Simulation summary

We ran r2SCAN+rVV10 on ordered GeI₀.₇₅Br₁.₂₅ in Cm and found that its density is 4.606 g/cm3, its mean nearest-neighbor separation is 2.746 angstrom, its a-axis lattice constant is 14.10 angstrom, its b-axis lattice constant is 8.274 angstrom, its lattice parameter c is 6.624 angstrom and its conventional unit cell angle β is 92.32 °.

When the Zr-Ni-Cu compound Zr₄NiCu in Cmmm is calculated with HSE06 (remark: without LO-TO splitting), the highest phonon wavenumber at q = 0 (without LO–TO splitting) is 223 1/cm.